First-principles data

Calculations on the 98 O atoms in amorphous mixed oxide of indium, gallium and zinc in the atomic proportions 3:1:1 (defect-free, melt-quenched sample 7) with r2SCAN with semicore states (remark: such values missed their lab check; a learned potential made the glass) yield an average absolute nuclear quadrupole coupling constant C_Q of ¹⁷O across all sites of 3.32 MHz, an average magnitude of C_Q(¹⁷O) for the 35 O atoms bonded to 3 metals of 4.84 MHz and an average magnitude of C_Q(¹⁷O) for the 62 O atoms bonded to 4 metals of 2.49 MHz.
Calculations on the 108 O atoms in indium gallium oxide (amorphous, 2 In per 1 Ga) (defect-free, melt-quenched sample 7) with r2SCAN with semicore states (remark: such values missed their lab check; a learned potential made the glass) yield an average absolute nuclear quadrupole coupling constant C_Q of ¹⁷O across all sites of 3.63 MHz, an average magnitude of C_Q(¹⁷O) for the 55 O atoms bonded to 3 metals of 4.65 MHz and an average magnitude of C_Q(¹⁷O) for the 52 O atoms bonded to 4 metals of 2.59 MHz.